According to transition-state theory on ωB97M-V//r²SCAN+rVV10 with a CCSD(T) cluster correction, the ligand transfer F* + SiCl(CH3)3 → Cl* + SiF(CH3)3, which hands Cl to a top Si atom (originally bonded to 3 O and 1 F) on amorphous SiO₂ with 4.1 F/nm² (1.45 nm² surface cell) (remark: r2SCAN+rVV10 missed its lab check on barriers; one patch of a glass that a learned potential made; the surface is metastable, as it has a lower form) has a log10 of the rate of crossing the barrier in s⁻¹ (from the gas at 1 Torr, per free site, 150 °C) of -18.9, a log10 of the rate of crossing the barrier in s⁻¹ (from the gas at 1 Torr, per free site, 250 °C) of -15.3, a log10 of the rate of crossing the barrier in s⁻¹ (from the gas at 1 Torr, per free site, 350 °C) of -12.8, a log10 of the rate constant of crossing the barrier in s⁻¹ (from the adsorbed state, 150 °C) of -11.8, a log10 of the rate constant of crossing the barrier in s⁻¹ (from the adsorbed state, 250 °C) of -7.4 and a log10 of the rate constant of crossing the barrier in s⁻¹ (from the adsorbed state, 350 °C) of -4.4.
According to transition-state theory on rev-vdW-DF2//r²SCAN+rVV10, the etch step Br2(g) → Br (on a further Si and a further Si) + Br (on a further Si), with the surface's Si-Si parted (the first reaction of Br2 near the Si-Si back bond of (*Si)2SiBr2; once the site has reacted with 1 HBr) on Si(100)-(2×1), with one H on each dimer atom (1.18 nm² cell) (remark: r2SCAN+rVV10 missed its lab check on barriers; a lower path may exist; another bond may react more easily) has a log10 of the rate of crossing the barrier in s⁻¹ (from the gas at 1 Torr, per free site, 25 °C) of 2.3, a log10 of the rate of crossing the barrier in s⁻¹ (from the gas at 1 Torr, per free site, 250 °C) of 2.1, a log10 of the rate of crossing the barrier in s⁻¹ (from the gas at 1 Torr, per free site, 600 °C) of 2.1, a log10 of the rate constant of crossing the barrier in s⁻¹ (from the adsorbed state, 25 °C) of 5.7, a log10 of the rate constant of crossing the barrier in s⁻¹ (from the adsorbed state, 250 °C) of 8.4 and a log10 of the rate constant of crossing the barrier in s⁻¹ (from the adsorbed state, 600 °C) of 9.8.
According to transition-state theory on HSE06-D3(BJ)//r²SCAN+rVV10 with a ωB97M-V cluster correction, the reaction N-SiH(NH2)(NMe2)* + NH3 → N-SiH(NH2)2* + HNMe2 (co-reactant's ligand exchange; following N-H* + SiH(NMe2)3 → N-SiH(NMe2)2* + HNMe2 and then N-SiH(NMe2)2* + NH3 → N-SiH(NH2)(NMe2)* + HNMe2; the grafted Si is bonded to one NH of the surface) on β-Si3N4(0001) with 6.0 NH2 and 6.0 NH per nm² (1.50 nm² cell) (remark: r2SCAN+rVV10 missed its lab check on barriers) has a log10 of the rate of crossing the barrier in s⁻¹ (from the gas at 1 Torr, per free site, 100 °C) of -14.1, a log10 of the rate of crossing the barrier in s⁻¹ (from the gas at 1 Torr, per free site, 200 °C) of -10.8, a log10 of the rate of crossing the barrier in s⁻¹ (from the gas at 1 Torr, per free site, 300 °C) of -8.6, a log10 of the rate of crossing the barrier in s⁻¹ (from the gas at 1 Torr, per free site, 400 °C) of -7.1, a log10 of the rate constant of crossing the barrier in s⁻¹ (from the adsorbed state, 100 °C) of -8.5 and a log10 of the rate constant of crossing the barrier in s⁻¹ (from the adsorbed state, 200 °C) of -4.4.
At the transition-state theory on HSE06-D3(BJ)//r²SCAN+rVV10 level, the reaction H2S(g) → SH* + H* (dissociative adsorption) at the two atoms of one dimer (bare Ge and bare Ge) on bare Ge(001)-2×1 surface (2.56 nm² surface cell) (remark: r2SCAN+rVV10 missed its lab check on barriers) shows a log10 of the rate of crossing the barrier in s⁻¹ (from the gas at 1 Torr, per free site, 500 °C) of 4.7, a log10 of the rate constant of crossing the barrier in s⁻¹ (from the adsorbed state, 300 °C) of 9.2, a log10 of the rate constant of crossing the barrier in s⁻¹ (from the adsorbed state, 400 °C) of 9.6 and a log10 of the rate constant of crossing the barrier in s⁻¹ (from the adsorbed state, 500 °C) of 10.0.